We ran r²SCAN on monoclinic NbZn13 (C2/m, no. 12) and found that its Nb 4d contribution to N(EF) in states per eV per Nb atom is 0.51 and its Zn 3d contribution to N(EF) in states per eV per Zn atom is 0.004.

When Zr3Mn2Si3 (Cmcm) is calculated with r²SCAN, the Zr 4d contribution to N(EF) in states per eV per Zr atom is 0.45, the Mn 3d contribution to N(EF) in states per eV per Mn atom is 0.48 and the Si 3p contribution to N(EF) in states per eV per Si atom is 0.091.

When hexagonal Am3Bi (P6_3/mmc, no. 194) is calculated with r2SCAN+rVV10, the Am 6d contribution to N(EF) in states per eV per Am atom is 0.69, the Am 5f contribution to N(EF) in states per eV per Am atom is 0.37, the Bi 6s contribution to N(EF) in states per eV per Bi atom is 0.049 and the Bi 6p contribution to N(EF) in states per eV per Bi atom is 0.15.

We ran r²SCAN on Yb4Ni13C4 (Cmmm) and found that its Yb 5d contribution to N(EF) in states per eV per Yb atom is 0.26, its Yb 4f contribution to N(EF) in states per eV per Yb atom is 3.88, its Ni 3d contribution to N(EF) in states per eV per Ni atom is 0.58 and its C 2p contribution to N(EF) in states per eV per C atom is 0.21.

When monoclinic Tl2Mn2CrS6 (C2/m, no. 12) is calculated with r²SCAN, the Tl 6s contribution to N(EF) in states per eV per Tl atom is 0.040, the Tl 6p contribution to N(EF) in states per eV per Tl atom is 0.23, the Mn 3d contribution to N(EF) in states per eV per Mn atom is 0.56, the Cr 3d contribution to N(EF) in states per eV per Cr atom is 0.18 and the S 3p contribution to N(EF) in states per eV per S atom is 0.31.

We ran r²SCAN on tetragonal YPdSn2 (P4/nmm, no. 129) and found that its Y 4d contribution to N(EF) in states per eV per Y atom is 0.60, its Pd 4d contribution to N(EF) in states per eV per Pd atom is 0.28, its Sn 5s contribution to N(EF) in states per eV per Sn atom is 0.044 and its Sn 5p contribution to N(EF) in states per eV per Sn atom is 0.39.

When monoclinic Rh2PtZn (Cm, no. 8) is calculated with r²SCAN, the Rh 4d contribution to N(EF) in states per eV per Rh atom is 1.19, the Pt 5d contribution to N(EF) in states per eV per Pt atom is 0.61 and the Zn 3d contribution to N(EF) in states per eV per Zn atom is 0.016.

We ran r2SCAN+rVV10 on monoclinic Ca3Ce2UAs6 (C2/m, no. 12) and found that its As 4p contribution to N(EF) in states per eV per As atom is 0.010.

We ran r²SCAN on tetragonal Ni2PtAl3 (P4/mmm, no. 123) and found that its Ni 3d contribution to N(EF) in states per eV per Ni atom is 0.40, its Pt 5d contribution to N(EF) in states per eV per Pt atom is 0.35 and its Al 3p contribution to N(EF) in states per eV per Al atom is 0.22.

We ran r²SCAN on orthorhombic Mg5HfPd6 (Immm, no. 71) and found that its Hf 5d contribution to N(EF) in states per eV per Hf atom is 0.92 and its Pd 4d contribution to N(EF) in states per eV per Pd atom is 0.19.

When tetragonal V5Mo2Rh (I4/mmm, no. 139) is calculated with r²SCAN, the V 3d contribution to N(EF) in states per eV per V atom is 0.54, the Mo 4d contribution to N(EF) in states per eV per Mo atom is 0.34 and the Rh 4d contribution to N(EF) in states per eV per Rh atom is 0.34.

When trigonal Ti3VIn2N2 (P3m1, no. 156) is calculated with r²SCAN, the Ti 3d contribution to N(EF) in states per eV per Ti atom is 0.81, the V 3d contribution to N(EF) in states per eV per V atom is 0.69, the In 5s contribution to N(EF) in states per eV per In atom is 0.013, the In 5p contribution to N(EF) in states per eV per In atom is 0.13 and the N 2p contribution to N(EF) in states per eV per N atom is 0.047.